crystal; symmetry; system; method; remark; result; lab value
Mg2CdZnO4; P4mm; -; MACE-MPA-0+D3(BJ) (machine-learned potential); -; lowest optical phonon frequency at Γ (imaginary shown as negative) 84.97 cm-1; -
YTiIr₂Al; I4̄m2, no. 119; -; r²SCAN+SOC; -; DOS near E_F (about ±0.2 eV) 0.645 states/eV per atom; -
Na₂CdGeSe₄; I4̄2m, no. 121; -; MGGAC; -; hole eff. mass (directional harmonic avg.) 1.052 m_0; -
FeNi₅; Cmmm, no. 65; -; EAM (force field); -; lowest optical phonon frequency at Γ (imaginary shown as negative) 186.4 cm-1; -
GaAl₅P₆; P4̄m2, no. 115; -; GGA-PBEsol; without LO-TO splitting; ω_max(Γ) 478 cm-1; -
ScAg2Ga; P4/mmm; -; TM; -; formation energy per atom -0.2 eV/atom; -
AgTlS₂; P4̄m2, no. 115; -; CAM-B3LYP; -; V/N 26 Å^3/atom; -
CsKMg₂P₂; P4mm, no. 99; -; GGA-PBEsol; -; formation energy per atom -0.7 eV/atom; -
PbZn₃S₄; P4̄3m, no. 215; -; HSE; -; m_e* 0.35 m_0; -
Zn2Ga3ScO8; R-3m; on the lattice of Zn2Ga3AlO8; HSE; -; theoretical direct band gap 4.890 eV; -
SrZrAg₂; P4/mmm, no. 123; -; r²SCAN; -; V/N 24 Å^3/atom; -
Mn₂N; P6₃/mmc, no. 194; +3.6% biaxial strain in the (0001) plane; vdW-DF; without LO-TO splitting; ω_max(Γ) 476 cm-1; -
V₃W₂; Fmmm, no. 69; -; vdW-DF-cx; -; DOS near E_F (about ±0.4 eV) 1.054 states/eV per atom; -
SrS3; Aea2; -; DD-RSH-CAM; -; theoretical direct band gap 2.764 eV; -
Rb2PdF5; P4/mmm; -; HSE; -; lowest optical phonon frequency at Γ (imaginary shown as negative) 46.52 cm-1; -
2H-YCuO₂; -; -; HSE; -; theoretical E_g 4.0 eV; YCuO2 (phase not stated): optical gap 3.5 eV
SnPtS₃Te; P3m1, no. 156; -; r²SCAN+rVV10; -; lowest optical phonon frequency at Γ (imaginary shown as negative) 22.86 cm-1; -
W3Rh5; Amm2; -; HSE; -; formation energy per atom -0.3 eV/atom; -
VCr₂S₆; P3̄1m, no. 162; -; rVV10; -; formation energy per atom -0.8 eV/atom; -
BaPdO₃; P6₃mc, no. 186; -; GGA-PBEsol; without LO-TO splitting; ω_max(Γ) 602 cm-1; -
TiIrHgAl; F4̄3m, no. 216; -; r²SCAN+D3(BJ)-ATM; -; V/N 16 Å^3/atom; -
Y3PdCd2; P4/mmm; -; GGA-PBEsol; -; "DOS near E_F (about ±0.2 eV) 0.790 states/eV per atom; Voigt–Reuss–Hill shear modulus 27.22 GPa; Young's modulus (Voigt–Reuss–Hill average) 72.65 GPa; C11 99.67 GPa; C12 64.07 GPa; C13 61.22 GPa"; -
HfPdGeSi; Pmn2₁, no. 31; -; r²SCAN; -; lowest optical phonon frequency at Γ (imaginary shown as negative) 73.18 cm-1; -
NiPd₅Ag₂; P2/m, no. 10; -; GGA-PBEsol; -; "DOS near E_F (about ±0.2 eV) 1.289 states/eV per atom; spin polarization near E_F -49.83 %; Voigt–Reuss–Hill shear modulus 59.23 GPa; Young's modulus (Voigt–Reuss–Hill average) 160.1 GPa; maximum local spin moment 0.938 μ_B; polycrystalline Poisson's ratio ν (Hill average) 0.351"; -